Calculated properties

| Crystal | Space group | Case | Method | V/N [Å^3/atom] |
|---|---|---|---|---|
| platinum telluride (PtTe5) | P2/m | - | PET-OMat-S (machine-learned potential) | 30.2 |
| strontium hafnium lead oxide (Sr4HfPbO8) | P2/m | - | r2SCAN+SOC | 15.2 |
| CdMg2ZnSeTe3 | Amm2 | - | hybrid DFT (HSE06) | 31.1 |
| TiSi2C3 | P63mc | +3% uniaxial strain along [0001] | PET-MAD-S 1.6 (machine-learned potential) | 11.5 |
| ordered Si0.5Ge0.5 | P3m1 | pressure: 4.5 GPa | hybrid DFT (HSE06) | 20.4 |
| intermetallic Sc2HfCu | P4/mmm | -1% strain applied along the [001] axis | DFT (r2SCAN) | 20.0 |
| lithium lanthanum antimonide (Li3LaSb2) | P-3m1 | - | LC-ωPBE | 22.6 |
| ScAl2B6 | P6/mmm | - | rSCAN | 8.9 |
| TiAg2Al3 | Pm | - | DFT (r2SCAN) | 16.3 |
| Hf2MoPd | P4/mmm | - | MACE-MPA-0 (machine-learned potential) | 18.2 |
| V2AlC MAX phase | - | - | optB88-vdW | 12.0 |
| rhombohedral NiF3 | R-3c | - | MACE-MPA-0 (machine-learned potential) | 12.4 |